| Compound | Space group | Theory | Volume per atom [Å³/atom] |
|---|---|---|---|
| half-Heusler HfIrSb | #216 | PET-OMAD-S (machine-learned potential) | 20.6 |